Calculations on the Al vacancy on Al/Y-terminated D019 Al3Y(0001) (ideal, unreconstructed surface) with RPBE (remark: the same calculation in r2SCAN missed its lab check on pure metals' adatoms; this ideal face wouldn't be stable in equilibrium) yield a migration barrier of 0.76 eV and an activation energy of diffusion, formation plus migration (stoichiometric crystal at 300 °C) of 1.18 eV.
With PBEsol on r2SCAN geometries, we obtain for Al migration by the vacancy mechanism in Al3Sc in Pm-3m (self-diffusion) (remark: not checked against measurements; activation energies built on it missed their lab check) a migration barrier (in all three dimensions) of 0.99 eV.
With RPBE on r2SCAN geometries, we obtain for silver diffusion by exchange with a vacancy in TiN (titanium mononitride) in #225 (substituting for Ti, as a complex with a vacant Ti site) (remark: not checked against measurements; activation energies built on it missed their lab check) a migration barrier (in all three dimensions) of 3.06 eV and a top of the highest hop in which the guest moves (above the lowest guest-vacancy pair) of 0.44 eV.
Calculations on Si vacancy in YSi in Cmcm with GGA-PBEsol (remark: the same calculation in r2SCAN missed its lab check on diffusion in compounds) yield a migration barrier (along c) of 0.83 eV and an activation energy of diffusion, formation plus migration (along c, stoichiometric crystal at 300 °C) of 3.12 eV.
Calculations on Cu_i diffusion in ZrC (zirconium monocarbide) in #225 with optB86b-vdW on r2SCAN geometries (remark: not checked against measurements) yield a migration barrier (in all three dimensions) of 1.27 eV and a solution energy at the highest saddle (against bulk Cu) of 6.26 eV.
Calculations on Si_Sc-V_Sc pair in ScSi (scandium monosilicide) in #63 with r²SCAN (remark: this method missed its lab check on diffusion in compounds; its lowest form is 2 × Sc vacancy plus Si interstitial; a lower path may exist) yield a migration barrier (along a) of 1.78 eV, an activation energy of diffusion, formation plus migration (along a, stoichiometric crystal at 300 °C) of 6.60 eV, a migration barrier counted from the lowest metastable state on its path (along a) of 1.66 eV, a saddle-point energy relative to the unreconstructed defect (along a) of 1.72 eV, a migration barrier (along b) of 2.11 eV and an activation energy of diffusion, formation plus migration (along b, stoichiometric crystal at 300 °C) of 6.92 eV.
With RPBE on r2SCAN geometries, we obtain for Li migration by the interstitial mechanism in NiSi in Pnma (axes b < a < c) (remark: not checked against measurements) a migration barrier (along [010]) of 1.15 eV, a migration barrier (within the (100) plane) of 1.15 eV, a migration barrier (in all three dimensions) of 1.36 eV and a solution energy at the highest saddle (against bulk Li) of 2.65 eV.
Calculations on diffusion of the interstitial H along the Σ13 (510)[001] symmetric tilt grain boundary in diamond-cubic Si (net charge +1 e) with HSE (remark: not checked against measurements; no finite-size charge correction) yield a migration barrier (along [001]) of 0.91 eV, a migration barrier (along [1-50]) of 0.92 eV and a migration barrier in the easiest direction minus the bulk's of 0.41 eV.
With HSE, we obtain for Sn migration by the vacancy mechanism in C in Fd-3m (path: the lowest for long-range travel, on C's site, paired with a vacancy of C, charge -2) (remark: depends on the cell's size) a migration barrier of 10.35 eV.
Calculations on B_i diffusion in rhombohedral LAO in #167 (path: the lowest for long-range travel within one plane, charge +3) with GGA-PBEsol (remark: not checked against measurements) yield a migration barrier of 1.56 eV.
Calculations on titanium-vacancy-assisted migration of titanium-site nickel in C54 titanium disilicide (path: the lowest for long-range travel along one line) with GGA-PBEsol (remark: not checked against measurements) yield a migration barrier of 3.94 eV, a migration volume (positive if pressure raises the barrier) of 9.6 Å³, a slope of the migration barrier with tensile biaxial strain in the (001) plane of -156 meV/% and a slope of the migration barrier with tensile strain under uniaxial stress along [100] of -37 meV/%.
Calculations on Ru migration by the interstitial mechanism in VN in P-6m2 with PBEsol on r2SCAN geometries (remark: not checked against measurements; a lower path may be missing) yield a migration barrier (along [001]) of 1.17 eV, a upper bound on the migration barrier (in all three dimensions) of 1.34 eV, a solution energy at the highest saddle (against bulk Ru) of 13.36 eV and a migration barrier as a true interstitial, never resting on a host atom's site of 0.53 eV.
With optB86b-vdW on r2SCAN geometries, we obtain for Au_i diffusion in TiC (titanium monocarbide) in #225 (remark: not checked against measurements) a migration barrier (in all three dimensions) of 4.24 eV, a solution energy at the highest saddle (against bulk Au) of 11.78 eV, an energy of the true interstitial above the lowest form, where it takes a host atom's site of 3.89 eV and a migration barrier as a true interstitial, never resting on a host atom's site of 0.68 eV.
Calculations on a single vacancy at the (100) surface of face-centered cubic copper (in a larger supercell of 175 lattice sites, no surface reconstruction) with RPBE (remark: the same calculation in r2SCAN missed its lab check on pure metals' adatoms) yield a migration barrier of 0.40 eV.
With r²SCAN, we obtain for Al_i in AlPd in #198 (remark: this method missed its lab check on diffusion in compounds; its lowest form is Al on Pd's site plus Pd interstitial) a migration barrier of 0.13 eV and an activation energy of diffusion, formation plus migration (stoichiometric crystal at 300 °C) of 3.88 eV.
With r²SCAN, we obtain for iridium diffusion via vacancies in Ir (iridium) (path: a nearest-neighbour hop) a migration barrier of 2.66 eV.
With HSE06 on r2SCAN geometries, we obtain for Si migration by the vacancy mechanism in Nb2N in P-31m (on Nb's site, paired with a vacancy of Nb) (remark: not checked against measurements; a hybrid on so coarse a k-mesh is unreliable in a metal; activation energies built on it missed their lab check) a migration barrier (in all three dimensions) of 3.40 eV.
Calculations on Cu_i diffusion in MoSi2 (molybdenum disilicide) in #139 with PBEsol on r2SCAN geometries (remark: not checked against measurements) yield a migration barrier (within the (001) plane) of 3.24 eV and a upper bound on the migration barrier (in all three dimensions) of 3.73 eV.
With RPBE on r2SCAN geometries, we obtain for Sn migration by the interstitial mechanism in CoSi2 in Fm-3m (remark: not checked against measurements) a migration barrier (in all three dimensions) of 2.48 eV and a solution energy at the highest saddle (against bulk Sn) of 5.49 eV.
Calculations on Mo_i diffusion in AlTi2C in #194 with PBEsol on r2SCAN geometries (remark: not checked against measurements) yield a migration barrier (within the (001) plane) of 0.78 eV and a solution energy at the highest saddle (against bulk Mo) of 3.06 eV.
With HSE06 on r2SCAN geometries, we obtain for tungsten diffusion by exchange with a vacancy in Ti3SiC2 (titanium silicocarbide) in #194 (substituting for Si, as a complex with a vacant Si site) (remark: not checked against measurements; a hybrid on so coarse a k-mesh is unreliable in a metal; activation energies built on it missed their lab check) a migration barrier (within the (001) plane) of 1.43 eV and a top of the highest hop in which the guest moves (above the lowest guest-vacancy pair) of 1.43 eV.
Calculations on Mg_i diffusion in zircon-type ZrSiO4 (path: the lowest for long-range travel along one line, charge +2) with HSE (remark: not checked against measurements) yield a migration barrier of 0.31 eV, a migration volume (positive if pressure raises the barrier) of 1.5 Å³, a slope of the migration barrier with tensile biaxial strain in the (001) plane of -54 meV/% and a slope of the migration barrier with tensile strain under uniaxial stress along [100] of -26 meV/%.
With optB86b-vdW on r2SCAN geometries, we obtain for silicon diffusion by exchange with a vacancy in Ti (titanium) in #194 (substituting for Ti, as a complex with a vacant Ti site) (remark: not checked against measurements) a migration barrier (within the (001) plane) of 1.06 eV, a upper bound on the migration barrier (in all three dimensions) of 1.35 eV, a top of the highest hop in which the guest moves (above the lowest guest-vacancy pair) of 1.06 eV and a solute-vacancy binding energy (positive if they attract) of 0.07 eV.
Calculations on Na_i diffusion in 3C-silicon carbide (path: the lowest for long-range travel, charge +1) with r²SCAN (remark: not checked against measurements) yield a migration barrier of 1.95 eV, a migration volume (positive if pressure raises the barrier) of 1.0 Å³, a slope of the migration barrier with tensile biaxial strain in the (001) plane of -18 meV/%, a slope of the migration barrier with tensile strain under uniaxial stress along [110] (minimum over orientations) of -88 meV/% and a slope of the migration barrier with tensile strain under uniaxial stress along [110] (maximum over orientations) of 69 meV/%.
Calculations on Ru_i diffusion in o-hafnia in #29 (path: the lowest for long-range travel along one line, charge +1) with GGA-PBEsol (remark: not checked against measurements) yield a migration barrier of 2.57 eV.
Calculations on diffusion of the Si vacancy along the coincidence interface of B20 CoSi(001) with Ti(0001) (6:15 coincidence cell, rotation angle 0°, Ti strained by 3.4% and -0.5%) with GGA-PBEsol (remark: the same calculation in r2SCAN missed its lab check; an idealized interface; metastable, as the host can rebuild around the defect; not relaxed in its magnetic state; may depend on the cell's width; the interface was relaxed in a higher electronic state) yield a migration barrier (along [100]) of 1.40 eV, a migration barrier in the easiest direction minus the bulk's of 0.37 eV and a migration barrier in the easiest direction minus the bulk's, plus the segregation energy of -0.54 eV.
With RPBE, we obtain for diffusion of the Rh self-interstitial in bulk CsCl-type RhAl (remark: not checked against measurements) a migration barrier of 0.48 eV.
Calculations on oxygen-vacancy-assisted migration of oxygen-site chlorine in corundum (aluminum oxide) (path: the lowest for long-range travel, charge +3) with GGA-PBEsol (remark: the pair may not be bound; not checked against measurements) yield a migration barrier of 2.14 eV.
Calculations on Al_i diffusion in TiB2 (titanium diboride) in #191 with RPBE on r2SCAN geometries (remark: not checked against measurements) yield a migration barrier (within the (001) plane) of 2.35 eV, a migration barrier (in all three dimensions) of 2.75 eV, an energy of the true interstitial above the lowest form, where it takes a host atom's site of 2.20 eV and a migration barrier as a true interstitial, never resting on a host atom's site of 0.15 eV.
With RPBE on r2SCAN geometries, we obtain for Si migration by the vacancy mechanism in NbN in P-6m2 (on Nb's site, paired with a vacancy of Nb) (remark: not checked against measurements; activation energies built on it missed their lab check) a migration barrier (within the (001) plane) of 3.03 eV, a upper bound on the migration barrier (in all three dimensions) of 3.63 eV and a top of the highest hop in which the guest moves (above the lowest guest-vacancy pair) of 3.03 eV.
Calculations on niobium-vacancy-assisted migration of niobium-site silver in Nb (niobium metal) (path: the lowest for long-range travel) with GGA-PBEsol yield a migration barrier of 0.66 eV.
With RPBE, we obtain for the Mo adatom on Al-terminated A15 Mo3Al(110) (bulk-truncated surface, most stable termination) (remark: the same calculation in r2SCAN missed its lab check on pure metals' adatoms; a lower path may exist; uses lower magnetic states in which it wasn't relaxed; this ideal face wouldn't be stable in equilibrium) a migration barrier (across [001]) of 1.62 eV and an activation energy of diffusion, formation plus migration (across [001], stoichiometric crystal at 300 °C) of 2.52 eV.